{"compound": "clean W(110)", "system": "bis(diethylamino)silane adsorbed on a full inhibitor layer of butanethiol (bound by BuSH → C4H9* + S* + ½ H2; 2.7 per nm²), less one molecule per cell,, 1.48 nm² of surface per supercell", "method": "transition-state theory on optB88-vdW//r2SCAN+rVV10", "remark": "not checked against measurements; with estimated vibrations", "Arrhenius activation energy Ea,des for desorption of the intact molecule, T = 250 °C [eV]": 2.74, "lg(k_des/s⁻¹), molecular desorption, T = 150 °C": -12.2, "lg(k_des/s⁻¹), molecular desorption, T = 250 °C": -5.9, "lg(k_des/s⁻¹), molecular desorption, T = 350 °C": -1.7}
{"compound": "bare Cu(111)", "system": "RuO4 adsorbed on a full inhibitor layer of acetic acid (bound by AcOH → C2H3O2* + ½ H2; 6.7 per nm²), 1.48 nm² cell", "method": "transition-state theory on optB88-vdW//r2SCAN+rVV10", "remark": "not checked against measurements; the adsorbed precursor is ionized, so this holds only at about one per cell; with estimated vibrations", "Arrhenius activation energy Ea,des for desorption of the intact molecule, T = 250 °C [eV]": 0.73, "lg(k_des/s⁻¹), molecular desorption, T = 150 °C": 6.7, "lg(k_des/s⁻¹), molecular desorption, T = 250 °C": 8.4, "lg(k_des/s⁻¹), molecular desorption, T = 350 °C": 9.5}
{"compound": "bare Ru(0001)", "system": "Hf(NO3)4 adsorbed on a full inhibitor layer of butanethiol (bound by BuSH → C4H9S* + ½ H2; 5.7 per nm²), less one molecule per cell,, 1.57 nm² cell", "method": "transition-state theory on optB88-vdW//r2SCAN+rVV10", "remark": "not checked against measurements; the adsorbed precursor is ionized, so this holds only at about one per cell; with estimated vibrations", "Arrhenius activation energy Ea,des for desorption of the intact molecule, T = 250 °C [eV]": 1.19, "lg(k_des/s⁻¹), molecular desorption, T = 150 °C": 3.4, "lg(k_des/s⁻¹), molecular desorption, T = 250 °C": 6.2, "lg(k_des/s⁻¹), molecular desorption, T = 350 °C": 8.0}
{"compound": "amorphous Ta₂O₅ surface with an OH density of 4.7 nm⁻²", "system": "H2O adsorbed on a full inhibitor layer of acetylacetone (enol) (bound by Hacac + OH* → C5H7O2* + H2O; 3.1 per nm²), 1.27 nm² of surface per supercell", "method": "transition-state theory on r2SCAN+rVV10", "remark": "this method missed its lab check on layers' densities and losses; one patch of a glass that a learned potential made; the slab has a lower form", "Arrhenius activation energy Ea,des for desorption of the intact molecule, T = 250 °C [eV]": 0.45, "log10 of the pre-exponential for desorption of the adsorbed molecule without reaction, in s⁻¹, at 250 °C": 15.4, "lg(k_des/s⁻¹), molecular desorption, T = 150 °C": 10.0, "lg(k_des/s⁻¹), molecular desorption, T = 250 °C": 11.0, "lg(k_des/s⁻¹), molecular desorption, T = 350 °C": 11.7, "lg(k_des/s⁻¹), molecular desorption, T = 450 °C": 12.2}
{"compound": "hydroxylated m-ZrO₂(1̄11) with 4.5 bridging OH/nm²", "system": "bis(ethylcyclopentadienyl)ruthenium adsorbed on a full inhibitor layer of butanal (bound by butanal + H* → C4H9O*; 3.0 per nm²), 1.33 nm² of surface per supercell", "method": "transition-state theory on r2SCAN+rVV10", "remark": "not checked against measurements; with estimated vibrations", "Arrhenius activation energy Ea,des for desorption of the intact molecule, T = 250 °C [eV]": 0.61, "log10 of the pre-exponential for desorption of the adsorbed molecule without reaction, in s⁻¹, at 250 °C": 18.2, "lg(k_des/s⁻¹), molecular desorption, T = 150 °C": 11.0, "lg(k_des/s⁻¹), molecular desorption, T = 250 °C": 12.4}
{"compound": "amorphous Si₃N₄ with 4.3 NH₂ and 4.3 NH per 100 Å² of surface", "system": "tetrakis(tert-butoxo)hafnium adsorbed on a full inhibitor layer of acetic acid (bound by AcOH + NH2* → C2H3O2* + NH3; 4.3 per nm²), less one molecule per cell,, 1.16 nm² of surface per supercell", "method": "transition-state theory on ωB97M-V//r2SCAN+rVV10", "remark": "not checked against measurements; crowded by its periodic images; one patch of a glass that a learned potential made; the slab has a lower form; with estimated vibrations", "Arrhenius activation energy Ea,des for desorption of the intact molecule, T = 250 °C [eV]": 1.41, "lg(k_des/s⁻¹), molecular desorption, T = 150 °C": 7.8, "lg(k_des/s⁻¹), molecular desorption, T = 250 °C": 11.0}
{"compound": "clean TiN(100) surface", "system": "butanethiol adsorbed, 1.16 nm² of surface per supercell", "method": "transition-state theory on optB88-vdW//r2SCAN+rVV10", "remark": "not checked against measurements", "Arrhenius activation energy Ea,des for desorption of the intact molecule, T = 250 °C [eV]": 0.98, "lg(k_des/s⁻¹), molecular desorption, T = 150 °C": 5.9, "lg(k_des/s⁻¹), molecular desorption, T = 250 °C": 8.2, "lg(k_des/s⁻¹), molecular desorption, T = 350 °C": 9.7, "lg(k_des/s⁻¹), molecular desorption, T = 450 °C": 10.7}
{"compound": "amorphous SiO₂ surface with an OH density of 4.1 nm⁻²", "system": "(cyclopentadienyl)tris(dimethylamido)hafnium adsorbed on a full inhibitor layer of 2,2,6,6-tetramethyl-3,5-heptanedione (enol) (bound by Hthd + OH* → C11H19O2* + H2O; 1.4 per nm²), less one molecule per cell,, 1.45 nm² of surface per supercell", "method": "transition-state theory on r2SCAN+rVV10", "remark": "not checked against measurements; one patch of a glass that a learned potential made; the slab has a lower form; with estimated vibrations", "Arrhenius activation energy Ea,des for desorption of the intact molecule, T = 250 °C [eV]": 0.93, "log10 of the pre-exponential for desorption of the adsorbed molecule without reaction, in s⁻¹, at 250 °C": 19.1, "lg(k_des/s⁻¹), molecular desorption, T = 150 °C": 7.9, "lg(k_des/s⁻¹), molecular desorption, T = 250 °C": 10.1, "lg(k_des/s⁻¹), molecular desorption, T = 350 °C": 11.5}
{"compound": "Cu₂O(100) surface bearing 5.6 bridging OH groups per nm², representing the native oxide of copper", "system": "tricarbonyl(trimethylenemethane)ruthenium adsorbed, 1.43 nm² of surface per supercell", "method": "transition-state theory on HSE06-D3(BJ)//r2SCAN+rVV10", "remark": "not checked against measurements", "Arrhenius activation energy Ea,des for desorption of the intact molecule, T = 250 °C [eV]": 0.70, "lg(k_des/s⁻¹), molecular desorption, T = 150 °C": 8.6, "lg(k_des/s⁻¹), molecular desorption, T = 250 °C": 10.2, "lg(k_des/s⁻¹), molecular desorption, T = 350 °C": 11.3, "lg(k_des/s⁻¹), molecular desorption, T = 450 °C": 12.0}
{"compound": "bare Co(0001)", "system": "H2O adsorbed on a full inhibitor layer of aniline (bound by aniline → C6H6N* + ½ H2; 2.0 per nm²), 1.47 nm² cell", "method": "transition-state theory on rev-vdW-DF2//r2SCAN+rVV10", "remark": "r2SCAN+rVV10 missed its lab check on layers' densities and losses; includes a rearrangement of the surface", "Arrhenius activation energy Ea,des for desorption of the intact molecule, T = 250 °C [eV]": 0.37, "lg(k_des/s⁻¹), molecular desorption, T = 150 °C": 11.0, "lg(k_des/s⁻¹), molecular desorption, T = 250 °C": 11.9, "lg(k_des/s⁻¹), molecular desorption, T = 350 °C": 12.5, "lg(k_des/s⁻¹), molecular desorption, T = 450 °C": 12.8}
{"compound": "amorphous HfO2 with 6.7 OH per nm²", "system": "MoO2Cl2 adsorbed on a full inhibitor layer of butylphosphonic acid (bound by BuPO3H2 + OH* → PC4H10O3* + H2O; 3.3 per nm²), less one molecule per cell,, 1.19 nm² cell", "method": "transition-state theory on HSE06-D3(BJ)//r2SCAN+rVV10", "remark": "not checked against measurements; one patch of a glass that a learned potential made; with estimated vibrations", "Arrhenius activation energy Ea,des for desorption of the intact molecule, T = 400 °C [eV]": 1.20, "lg(k_des/s⁻¹), molecular desorption, T = 250 °C": 6.6, "lg(k_des/s⁻¹), molecular desorption, T = 400 °C": 9.2, "lg(k_des/s⁻¹), molecular desorption, T = 550 °C": 10.8}
{"compound": "bare WC(0001), ending in W", "system": "aniline adsorbed, 0.88 nm² of surface per supercell", "method": "transition-state theory on rev-vdW-DF2//r2SCAN+rVV10", "remark": "not checked against measurements", "Arrhenius activation energy Ea,des for desorption of the intact molecule, T = 250 °C [eV]": 3.13, "lg(k_des/s⁻¹), molecular desorption, T = 150 °C": -17.8, "lg(k_des/s⁻¹), molecular desorption, T = 250 °C": -10.7, "lg(k_des/s⁻¹), molecular desorption, T = 350 °C": -5.9, "lg(k_des/s⁻¹), molecular desorption, T = 450 °C": -2.4}
{"compound": "amorphous WO₃ slab with a surface OH density of 4.1 per nm², modeling the native oxide on tungsten", "system": "trimethoxy(propyl)silane adsorbed, 1.46 nm² of surface per supercell", "method": "transition-state theory on HSE06-D3(BJ)//r2SCAN+rVV10", "remark": "not checked against measurements; one patch of a glass that a learned potential made", "Arrhenius activation energy Ea,des for desorption of the intact molecule, T = 250 °C [eV]": 1.11, "lg(k_des/s⁻¹), molecular desorption, T = 150 °C": 6.6, "lg(k_des/s⁻¹), molecular desorption, T = 250 °C": 9.2, "lg(k_des/s⁻¹), molecular desorption, T = 350 °C": 10.9, "lg(k_des/s⁻¹), molecular desorption, T = 450 °C": 12.1}
{"compound": "amorphous TiO₂ surface with an OH density of 4.1 nm⁻²", "system": "tetrakis(dimethylamido)hafnium adsorbed on a full inhibitor layer of butanethiol (bound by BuSH + OH* → C4H9S* + H2O; 2.7 per nm²), less one molecule per cell,, 1.46 nm² of surface per supercell", "method": "transition-state theory on rev-vdW-DF2//r2SCAN+rVV10", "remark": "not checked against measurements; one patch of a glass that a learned potential made; with estimated vibrations", "Arrhenius activation energy Ea,des for desorption of the intact molecule, T = 250 °C [eV]": 1.58, "lg(k_des/s⁻¹), molecular desorption, T = 150 °C": 4.2, "lg(k_des/s⁻¹), molecular desorption, T = 250 °C": 7.8, "lg(k_des/s⁻¹), molecular desorption, T = 350 °C": 10.2}
{"compound": "amorphous MoO₃ with 4.1 × 10¹⁴ OH/cm² (model of Mo native oxide)", "system": "(benzene)(1,3-cyclohexadiene)ruthenium adsorbed, 1.46 nm² of surface per supercell", "method": "transition-state theory on r2SCAN+rVV10", "remark": "not checked against measurements; one patch of a glass that a learned potential made", "Arrhenius activation energy Ea,des for desorption of the intact molecule, T = 250 °C [eV]": 1.67, "log10 of the pre-exponential for desorption of the adsorbed molecule without reaction, in s⁻¹, at 250 °C": 18.3, "lg(k_des/s⁻¹), molecular desorption, T = 150 °C": -1.6, "lg(k_des/s⁻¹), molecular desorption, T = 250 °C": 2.2, "lg(k_des/s⁻¹), molecular desorption, T = 350 °C": 4.8, "lg(k_des/s⁻¹), molecular desorption, T = 450 °C": 6.6}
{"compound": "amorphous Al₂O₃ surface with an OH density of 7.2 nm⁻²", "system": "dicarbonyl(methylcyclopentadienyl)(nitrosyl)molybdenum adsorbed on a full inhibitor layer of bis(dimethylamino)dimethylsilane (bound by SiMe2(NMe2)2 + H* → SiC4H12N* + C2H7N; 1.8 per nm²), less one molecule per cell,, 1.11 nm² of surface per supercell", "method": "transition-state theory on optB88-vdW//r2SCAN+rVV10", "remark": "not checked against measurements; one patch of a glass that a learned potential made; the slab has a lower form; with estimated vibrations", "Arrhenius activation energy Ea,des for desorption of the intact molecule, T = 250 °C [eV]": 1.16, "lg(k_des/s⁻¹), molecular desorption, T = 150 °C": 5.3, "lg(k_des/s⁻¹), molecular desorption, T = 250 °C": 8.0, "lg(k_des/s⁻¹), molecular desorption, T = 350 °C": 9.8}